Tl2ZnI2Cl2 (#4) was studied in DFT (PBE), where its mixing energy relative to Tl2ZnI4 and Tl2ZnCl4 in the P21 structure equals 4.793 meV atom⁻¹.